Li2MgGeS4 (I-4, no. 82) was studied in WC, where its formation enthalpy equals -1.06 eV/atom.